Computed values

bare (111) face of copper, reaction Ru(tmm)(CO)3 → Ru(CO)3* + tmm* (Ru(tmm)(CO)3 = tricarbonyl(trimethylenemethane)ruthenium) at a full inhibitor layer of butanoic acid (bound by nPrCOOH → C4H7O2* + ½ H2; 6.1 per nm²), less one molecule per cell,, slab cell with a surface area of 1.48 nm² by r²SCAN+rVV10 (remark: not checked against measurements; an unconfirmed saddle; the inhibitors move aside, over an unknown barrier) -> ETS relative to the separated reactants 1.58 eV, activation barrier relative to the adsorbed state 2.08 eV, ΔETS = ETS(with inhibitor) − ETS(without inhibitor), best site on each surface 2.12 eV